Simulation summary

compound, symmetry, system, functional, result
AgCd2GaSe4, Cm, "(010) surface, 6.3 Å film", PBEsol+D3(BJ), electron affinity 3.96 eV
NaLuPd6O8, Pm-3, "neutral Pd interstitial, 32-atom cell", r2SCAN, max. displacement of host atoms 1.173 Å